First-principles data

| Compound | System | Theory | Remark | Result |
|---|---|---|---|---|
| anatase TiO₂ (I41/amd) with H at 1.56% of the O positions and a dopant density of 9.1 × 10²⁰ /cm³ | periodic array of neutral dopants, at the undoped r2SCAN lattice, no spin-orbit coupling | TASK on r2SCAN geometries | not checked against measurements | Fermi level position above the CBM (pristine host, same electron density, compensating jellium) 0.303 eV |
| BAs (space group F-43m) doped with C to 1.1×10²¹ cm⁻³ (3.12% substitution of B) | periodic array of neutral dopants, at the undoped r2SCAN lattice, no spin-orbit coupling | HSE06 on r2SCAN geometries | not checked against measurements | Fermi level position above the conduction band edge of the undoped host in the rigid-band approximation (RBA) at the same electron count 0.307 eV; g(EF) of the undoped host in the rigid-band model at equal electron concentration 6.7e+21 per eV per cm³ |
| As-doped ZnO (P63mc, 2.78% of Zn sites substituted, 1.2×10²¹ cm⁻³) | periodic array of neutral dopants, at the undoped r2SCAN lattice, site symmetry m, no spin-orbit coupling | LAK on r2SCAN geometries | not checked against measurements; another form is close in energy, and other methods may prefer it | Fermi level position above the CBM (pristine host, same electron density, compensating jellium) 1.185 eV |
| rutile GeO2 (P42/mnm) with Sb on 2.08% of the Ge sites (7.5×10²⁰ cm⁻³) | periodic array of neutral dopants, at the undoped r2SCAN lattice, no spin-orbit coupling | TASK on r2SCAN geometries | not checked against measurements | penetration of the Fermi level into the conduction band 0.799 eV |
| Al-doped cubic ZnS (F-43m) with 1.56% of the Zn sites substituted (4.0×10²⁰ cm⁻³) | periodic array of neutral dopants, at the undoped r2SCAN lattice, no spin-orbit coupling | TASK on r2SCAN geometries | not checked against measurements | Fermi level position above the conduction band edge of the undoped host in the rigid-band approximation (RBA) at the same electron count 0.638 eV; g(EF) of the undoped host in the rigid-band model at equal electron concentration 1.2e+21 per eV per cm³ |
| wurtzite CdSe (P63mc) with I on 6.25% of the Se sites (1.1×10²¹ cm⁻³) | periodic array of neutral dopants, at the undoped r2SCAN+rVV10 lattice, no spin-orbit coupling | DFT-r2SCAN | not checked against measurements | Fermi level position above the conduction band edge of the undoped host in the rigid-band approximation (RBA) at the same electron count 1.498 eV; g(EF) of the undoped host in the rigid-band model at equal electron concentration 2.2e+21 per eV per cm³ |
| F-doped cubic SrTiO₃ (Pm-3m) with 1.23% of the O sites substituted (6.2×10²⁰ cm⁻³) | periodic array of neutral dopants, at the undoped r2SCAN lattice, no spin-orbit coupling | LAK on r2SCAN geometries | not checked against measurements; forms that distort the whole host were lower | penetration of the Fermi level into the conduction band 0.107 eV |
| GaN in the P63mc structure containing 6.1×10²⁰ hafnium impurities per cubic centimeter on 1.39% of the gallium lattice positions | periodic array of neutral dopants, at the undoped r2SCAN lattice, no spin-orbit coupling | TASK on r2SCAN geometries | not checked against measurements | Fermi level position above the conduction band edge of the undoped host in the rigid-band approximation (RBA) at the same electron count 0.943 eV; g(EF) of the undoped host in the rigid-band model at equal electron concentration 1.3e+21 per eV per cm³ |
| Zn2SnO4 (P4122) with Cl on 3.12% of the O sites (1.5×10²¹ cm⁻³) | periodic array of neutral dopants, site beside 3 Zn and 1 Sn, at the undoped r2SCAN lattice, site symmetry 1, no spin-orbit coupling | HSE06 on r2SCAN geometries | not checked against measurements | Fermi level position above the conduction band edge of the undoped host in the rigid-band approximation (RBA) at the same electron count 1.385 eV; g(EF) of the undoped host in the rigid-band model at equal electron concentration 2.2e+21 per eV per cm³ |
| ZnSe (space group F-43m) doped with I to 1.4×10²¹ cm⁻³ (6.25% substitution of Se) | periodic array of neutral dopants, at the undoped r2SCAN lattice, no spin-orbit coupling | DFT-r2SCAN | not checked against measurements | Fermi level position above the conduction band edge of the undoped host in the rigid-band approximation (RBA) at the same electron count 1.350 eV; g(EF) of the undoped host in the rigid-band model at equal electron concentration 6e+21 per eV per cm³ |
| R3m InGaZnO₄ with F substituted for 1% of the O atoms (4.9×10²⁰ cm⁻³) | crystal with Ga and Zn in separate layers, periodic array of neutral dopants, site beside 1 Ga and 3 Zn, at the undoped r2SCAN lattice, site symmetry 3m, no spin-orbit coupling | LAK on r2SCAN geometries | not checked against measurements; another form is close in energy, and other methods may prefer it | Fermi level position above the conduction band edge of the undoped host in the rigid-band approximation (RBA) at the same electron count 0.762 eV; g(EF) of the undoped host in the rigid-band model at equal electron concentration 1.2e+21 per eV per cm³ |
| Ge-doped α-Ga₂O₃ (R-3c) with 6.25% of the Ga sites substituted (2.6×10²¹ cm⁻³) | periodic array of neutral dopants, at the undoped r2SCAN lattice, no spin-orbit coupling | DFT-r2SCAN | not checked against measurements | Fermi level position above the CBM (pristine host, same electron density, compensating jellium) 1.813 eV |
| ZnSe (F-43m) with Cl on 3.12% of the Se sites (6.9×10²⁰ cm⁻³) | periodic array of neutral dopants, at the undoped r2SCAN lattice, no spin-orbit coupling | HSE06 on r2SCAN geometries | not checked against measurements; the sampled k-points may miss some valleys | Fermi level position above the CBM (pristine host, same electron density, compensating jellium) 1.217 eV |
| ZnO in the P63mc structure containing 5.9×10²⁰ tantalum impurities per cubic centimeter on 1.39% of the zinc lattice positions | periodic array of neutral dopants, at the undoped r2SCAN lattice, site symmetry 3m, no spin-orbit coupling | DFT-r2SCAN | not checked against measurements; another form is close in energy, and other methods may prefer it | Fermi level position above the CBM (pristine host, same electron density, compensating jellium) 0.872 eV |
| F-43m BAs host with tellurium incorporated at 1.56% of the arsenic lattice positions (5.7×10²⁰ cm⁻³) | periodic array of neutral dopants, at the undoped r2SCAN lattice, no spin-orbit coupling | HSE06 on r2SCAN geometries | not checked against measurements | Fermi level position above the conduction band edge of the undoped host in the rigid-band approximation (RBA) at the same electron count 0.205 eV; g(EF) of the undoped host in the rigid-band model at equal electron concentration 4.5e+21 per eV per cm³ |
| ZnO (P63mc) with As on 6.25% of the Zn sites (2.6×10²¹ cm⁻³) | periodic array of neutral dopants, at the undoped r2SCAN lattice, site symmetry m, no spin-orbit coupling | HSE06 on r2SCAN geometries | not checked against measurements | Fermi level position above the conduction band edge of the undoped host in the rigid-band approximation (RBA) at the same electron count 1.760 eV; g(EF) of the undoped host in the rigid-band model at equal electron concentration 3.1e+21 per eV per cm³ |